r2SCAN gives HfNiP (Pnma) an occupied Ni d-state mismatch relative to copper of 0.38 eV.
r2SCAN gives NiLa (Cmcm, no. 63) an occupied Ni d-state mismatch relative to copper of 1.47 eV.